DFT results

When the lanthanum thallium bismuth selenide LaTl₂BiSe₄ (P2/m, monoclinic) is calculated with r²SCAN, the average distance from Tl to its 6 nearest neighbors is 3.330 Å.